At the transition-state theory on optB88-vdW//r²SCAN+rVV10 level, the reaction O-H* + Hf(MeCp)2Me(OMe) → O-Hf(MeCp)2Me* + MeOH (Hf(MeCp)2Me(OMe) = methoxo(methyl)bis(methylcyclopentadienyl)hafnium) at a full inhibitor layer of aniline (bound by aniline + OH* → C6H6N* + H2O; 4.2 per nm²), less one molecule per cell, on a-HfO$_2$ slab with 6.7 surface OH per nm² (1.19 nm² supercell, gas pressure 10 Pa) (remark: not checked against measurements; a surface atom is drawn up, over an unknown barrier; an unconfirmed saddle; one patch of a glass that a learned potential made; with estimated vibrations) shows an Arrhenius E$_a$ of the reaction from the adsorbed state at 250 °C of 1.97 eV, a decadic logarithm of the rate coefficient in s⁻¹ for reaction out of the adsorbed state at 250 °C of -8.1, a log10(k_−1/s⁻¹) for the reverse step at 250 °C of 6.6 and a log10 of the fraction of impinging molecules that react at 250 °C of -17.1.

According to transition-state theory on ωB97M-V//r²SCAN+rVV10, the reaction Ru(tmm)(CO)3 → Ru(tmm)(CO)2* + CO (Ru(tmm)(CO)3 = tricarbonyl(trimethylenemethane)ruthenium) at a full inhibitor layer of butanal (bound by butanal → C4H8O*; 0.9 per nm²) on NH$_2$/NH-terminated amorphous Si$_3$N$_4$ (4.3 NH$_2$/nm², 4.3 NH/nm²) (1.16 nm² supercell, gas pressure 10 Pa) (remark: not checked against measurements; an unconfirmed saddle; its edge-sharing tetrahedra may be unusually reactive; one patch of a glass that a learned potential made; the slab has a lower form; with estimated vibrations) has an Arrhenius E$_a$ of the reaction from the adsorbed state at 250 °C of 1.66 eV, a decadic logarithm of the rate coefficient in s⁻¹ for reaction out of the adsorbed state at 250 °C of -2.5, a log10(k_−1/s⁻¹) for the reverse step at 250 °C of 1.4 and a log10 of the fraction of impinging molecules that react at 250 °C of -13.1.

At the transition-state theory on r²SCAN+rVV10 level, the reaction Hf(NMe2)4 → C8H23HfN4* + H* (by C-H scission; Hf(NMe2)4 = tetrakis(dimethylamido)hafnium) at a full inhibitor layer of thiophene (bound by thiophene → C4H4S*; 2.5 per nm²) on bare Ru(0001) (1.57 nm² cell, gas at 10 Pa) (remark: not checked against measurements; with estimated vibrations) shows an Arrhenius E$_a$ of the reaction from the adsorbed state at 250 °C of 0.48 eV, a log10 A (s⁻¹), reaction from the adsorbed state, 250 °C of 13.1, a decadic logarithm of the rate coefficient in s⁻¹ for reaction out of the adsorbed state at 250 °C of 8.5, a log10(k_−1/s⁻¹) for the reverse step at 250 °C of 11.1 and a log10 of the fraction of impinging molecules that react at 250 °C of -4.3.

At the transition-state theory on rev-vdW-DF2//r²SCAN+rVV10 level, the reaction O-H* + MoO2Br2 → O-MoO2Br* + HBr on a-TiO$_2$ slab with 4.1 surface OH per nm² (1.46 nm² supercell, gas pressure 10 Pa) (remark: this method missed its lab check on sticking probabilities; a higher saddle may lie on the way; a lower path may exist; one patch of a glass that a learned potential made) shows an Arrhenius E$_a$ of the reaction from the adsorbed state at 250 °C of 0.31 eV, a decadic logarithm of the rate coefficient in s⁻¹ for reaction out of the adsorbed state at 250 °C of 10.3, a log10(k_−1/s⁻¹) for the reverse step at 250 °C of 10.8 and a log10 of the fraction of impinging molecules that react at 250 °C of -0.2.

At the transition-state theory on optB88-vdW//r²SCAN+rVV10 level, the reaction O-H* + SiHCl3 → O-SiHCl2* + HCl on a-Si$_2$N$_2$O with NH$_2$, OH and NH surface densities of 1.7, 3.4 and 3.4 nm⁻² (1.18 nm² supercell, gas pressure 10 Pa) (remark: r2SCAN+rVV10 missed its lab check on sticking probabilities; includes a surface proton's move; its edge-sharing tetrahedra may be unusually reactive; one patch of a glass that a learned potential made; the slab has a lower form) shows an Arrhenius E$_a$ of the reaction from the adsorbed state at 250 °C of 0.21 eV and a decadic logarithm of the rate coefficient in s⁻¹ for reaction out of the adsorbed state at 250 °C of 10.4.

At the transition-state theory on optB88-vdW//r²SCAN+rVV10 level, the reaction O-H* + RuCpEt(CO)2 → O-Ru(C5H5)(CO)2* + C2H6 (RuCpEt(CO)2 = dicarbonyl(cyclopentadienyl)(ethyl)ruthenium) on amorphous WO$_3$, OH coverage 4.1 nm⁻² (native WOx model) (1.46 nm² supercell, gas pressure 10 Pa) (remark: r2SCAN+rVV10 missed its lab check on sticking probabilities; a lower path may exist; one patch of a glass that a learned potential made) shows an Arrhenius E$_a$ of the reaction from the adsorbed state at 250 °C of 0.62 eV, a decadic logarithm of the rate coefficient in s⁻¹ for reaction out of the adsorbed state at 250 °C of 7.2, a log10(k_−1/s⁻¹) for the reverse step at 250 °C of -5.3 and a log10 of the fraction of impinging molecules that react at 250 °C of -3.1.

At the transition-state theory on optB88-vdW//r²SCAN+rVV10 level, the reaction C2H5O* + H2O → EtOH + OH* at a full inhibitor layer of ethanol (bound by EtOH + OH* → C2H5O* + H2O; 3.4 per nm²) on amorphous SiO2 with 4.1 OH per nm² (1.45 nm² cell, gas at 10 Pa) (remark: r2SCAN+rVV10 missed its lab check on layers' densities and losses; a lower path may exist; one patch of a glass that a learned potential made; the slab has a lower form) shows an Arrhenius E$_a$ of the reaction from the adsorbed state at 250 °C of 1.47 eV, a decadic logarithm of the rate coefficient in s⁻¹ for reaction out of the adsorbed state at 250 °C of -1.3, a log10(k_−1/s⁻¹) for the reverse step at 250 °C of -1.0 and a log10 of the fraction of impinging molecules that react at 250 °C of -13.0.

According to transition-state theory on optB88-vdW//r²SCAN+rVV10, the reaction O-H* + HfCl4 → O-HfCl3* + HCl at a full inhibitor layer of acetylacetone (enol) (bound by Hacac + OH* → C5H7O2* + H2O; 3.1 per nm²) on a-Ta$_2$O$_5$ slab with 4.7 surface OH per nm² (1.27 nm² supercell, gas pressure 10 Pa) (remark: not checked against measurements; one patch of a glass that a learned potential made; the slab has a lower form; with estimated vibrations) has an Arrhenius E$_a$ of the reaction from the adsorbed state at 250 °C of 0.67 eV, a decadic logarithm of the rate coefficient in s⁻¹ for reaction out of the adsorbed state at 250 °C of 6.7, a log10(k_−1/s⁻¹) for the reverse step at 250 °C of 5.7, an E$_a$ for desorption of the gaseous product (Arrhenius, 250 °C) of 0.40 eV, a log10 of the rate coefficient for desorption of the gaseous product in s⁻¹ at 250 °C of 11.6 and a log10 of the fraction of impinging molecules that react at 250 °C of 0.0.

According to transition-state theory on HSE06-D3(BJ)//r²SCAN+rVV10, the reaction [C2H3O2]* + MoCl5 → Cl* + [C2H3O2]MoCl4* at a full inhibitor layer of acetic acid (bound by AcOH + OH* → C2H3O2* + H2O; 5.7 per nm²) on w-CoO(0001) with a bridging OH density of 5.7 × 10¹⁴ cm⁻² (Co native oxide model) (1.40 nm² supercell, gas pressure 10 Pa) (remark: not checked against measurements; from a constrained structure, not a true saddle; its electronic state is in doubt; the adsorbed precursor is ionized, so this holds only at about one per cell; with estimated vibrations) has an Arrhenius E$_a$ of the reaction from the adsorbed state at 400 °C of 0.85 eV, a decadic logarithm of the rate coefficient in s⁻¹ for reaction out of the adsorbed state at 400 °C of 5.9 and a log10 of the forward rate per site in s⁻¹ at 400 °C, ignoring the reverse reaction of -4.2.

According to transition-state theory on optB88-vdW//r²SCAN+rVV10, the reaction Si-H* + Ru(EtCp)(dmpd) → Si-Ru(EtCp)* + Hdmpd (Ru(EtCp)(dmpd) = (2,4-dimethylpentadienyl)(ethylcyclopentadienyl)ruthenium) on Si(100)-(2×1):H with one H per dimer atom (1.18 nm² supercell, gas pressure 10 Pa) (remark: r2SCAN+rVV10 missed its lab check on sticking probabilities; crowded by its periodic images) has an Arrhenius E$_a$ of the reaction from the adsorbed state at 250 °C of 1.45 eV, a decadic logarithm of the rate coefficient in s⁻¹ for reaction out of the adsorbed state at 250 °C of -0.7, a log10(k_−1/s⁻¹) for the reverse step at 250 °C of 1.5 and a log10 of the fraction of impinging molecules that react at 250 °C of -11.1.

According to transition-state theory on r²SCAN+rVV10, the reaction Hf(NMe2)4 → C8H23HfN4* + H* (by C-H scission; Hf(NMe2)4 = tetrakis(dimethylamido)hafnium) at a full inhibitor layer of butanal (bound by butanal → C4H7O* + ½ H2; 5.9 per nm²), less one molecule per cell, on bare Mo(110) (1.54 nm² cell, gas at 10 Pa) (remark: not checked against measurements; with estimated vibrations) has an Arrhenius E$_a$ of the reaction from the adsorbed state at 250 °C of 1.97 eV, a log10 A (s⁻¹), reaction from the adsorbed state, 250 °C of 9.1, a decadic logarithm of the rate coefficient in s⁻¹ for reaction out of the adsorbed state at 250 °C of -9.9 and a log10 of the fraction of impinging molecules that react at 250 °C of -22.6.

According to transition-state theory on optB88-vdW//r²SCAN+rVV10, the reaction O-H* + Ru(tmm)(CO)3 → O-Ru(CO)3(tmm·H)* (Ru(tmm)(CO)3 = tricarbonyl(trimethylenemethane)ruthenium) at a full inhibitor layer of (dimethylamino)trimethylsilane (bound by SiMe3(NMe2) + H* → SiC3H9* + C2H7N; 3.4 per nm²) on a-InGaZnO$_4$ slab with 6.9 surface OH per nm² (1.16 nm² supercell, gas pressure 10 Pa) (remark: not checked against measurements; a surface atom is drawn up, over an unknown barrier; from a constrained structure, not a true saddle; one patch of a glass that a learned potential made; the slab has a lower form; with estimated vibrations) has an Arrhenius E$_a$ of the reaction from the adsorbed state at 250 °C of 3.20 eV, a decadic logarithm of the rate coefficient in s⁻¹ for reaction out of the adsorbed state at 250 °C of -18.0 and a log10 of the fraction of impinging molecules that react at 250 °C of -31.2.

According to transition-state theory on r²SCAN+rVV10, the reaction [C2H3O2]* + Hf(NMe2)4 → NMe2* + [C2H3O2]Hf(NMe2)3* (Hf(NMe2)4 = tetrakis(dimethylamido)hafnium) at a full inhibitor layer of acetic acid (bound by AcOH + OH* → C2H3O2* + H2O; 5.6 per nm²) on Cu$_2$O(100) with 5.6×10¹⁴ cm⁻² bridging OH (copper native oxide model) (1.43 nm² supercell, gas pressure 10 Pa) (remark: not checked against measurements; an unconfirmed saddle; with estimated vibrations) has an Arrhenius E$_a$ of the reaction from the adsorbed state at 250 °C of 1.20 eV, a log10 A (s⁻¹), reaction from the adsorbed state, 250 °C of 13.1, a decadic logarithm of the rate coefficient in s⁻¹ for reaction out of the adsorbed state at 250 °C of 1.6 and a log10 of the forward rate per site in s⁻¹ at 250 °C, ignoring the reverse reaction of -12.9.

At the transition-state theory on rev-vdW-DF2//r²SCAN+rVV10 level, the reaction AlMe2(OiPr) → C5H12AlO* + H* (by C-H scission; AlMe2(OiPr) = isopropoxodimethylaluminium) on bare Cu(111) (0.88 nm² cell, gas at 10 Pa) (remark: this method missed its lab check on sticking probabilities) shows an Arrhenius E$_a$ of the reaction from the adsorbed state at 250 °C of 0.64 eV, a decadic logarithm of the rate coefficient in s⁻¹ for reaction out of the adsorbed state at 250 °C of 6.6, a log10(k_−1/s⁻¹) for the reverse step at 250 °C of 10.5 and a log10 of the fraction of impinging molecules that react at 250 °C of -1.3.

At the transition-state theory on optB88-vdW//r²SCAN+rVV10 level, the reaction [C5HF6O2]* + Mo(CO)6 → [C5HF6O2]Mo(CO)5* + CO at a full inhibitor layer of hexafluoroacetylacetone (enol) (bound by Hhfac → C5HO2F6* + ½ H2; 2.0 per nm²) on W(110) (clean surface) (1.48 nm² supercell, gas pressure 10 Pa) (remark: not checked against measurements; from a constrained structure, not a true saddle; the top may be a constrained point on the way into the layer; with estimated vibrations) shows an Arrhenius E$_a$ of the reaction from the adsorbed state at 250 °C of 1.21 eV, a decadic logarithm of the rate coefficient in s⁻¹ for reaction out of the adsorbed state at 250 °C of 1.9, a log10(k_−1/s⁻¹) for the reverse step at 250 °C of 8.9 and a log10 of the fraction of impinging molecules that react at 250 °C of -9.6.

At the transition-state theory on r²SCAN+rVV10 level, the reaction O-H* + MoCl5 → O-MoCl4* + HCl at a full inhibitor layer of pyrrole (bound by pyrrole + OH* → C4H4N* + H2O; 2.7 per nm²), less one molecule per cell, on a-Al$_2$O$_3$ slab with 7.2 surface OH per nm² (1.11 nm² supercell, gas pressure 10 Pa) (remark: not checked against measurements; an unconfirmed saddle; one patch of a glass that a learned potential made; the slab has a lower form; with estimated vibrations) shows an Arrhenius E$_a$ of the reaction from the adsorbed state at 400 °C of 0.87 eV, a log10 A (s⁻¹), reaction from the adsorbed state, 400 °C of 13.2, a decadic logarithm of the rate coefficient in s⁻¹ for reaction out of the adsorbed state at 400 °C of 6.7, a log10(k_−1/s⁻¹) for the reverse step at 400 °C of 11.1 and a log10 of the fraction of impinging molecules that react at 400 °C of 0.0.